Calculated properties

## C15 LaIr2, r2SCAN structure
r2SCAN + SOC + Boltzmann transport with a constant mean free path results
remark: the same calculation in r2SCAN missed its lab check
effective carrier density derived from the magnitude of the averaged Hall coefficient at 295 K: 2.00 ×10²² cm⁻³
Hall mobility μH at 295 K per nanometer of mean free path: 1.10 cm² V⁻¹ s⁻¹

## RhSi (P213), slip by [100] on (001), between atomic planes 1.43 Å apart
RPBE on r2SCAN geometries results
remark: not checked against measurements
unstable stacking energy, atoms relaxed only perpendicular to the fault plane: 1533 mJ/m²